## I41md NbAs(101) on Fm-3m BaS(100), fit 2
r2SCAN+rVV10 with HSE06 band edges results
remark: this method failed a lab check: a barrier's change between two metals on one substrate
Ec − EF at the interface: 0.159 eV
EF − Ev at the interface: 2.91 eV

## Cmcm Nb2B3(010) on R-3 BaSnF6(11-20)
r2SCAN+rVV10 with HSE06 band edges results
remark: this method failed a lab check: a barrier's change between two metals on one substrate
Ec − EF at the interface: 0.844 eV
EF − Ev at the interface: 6.91 eV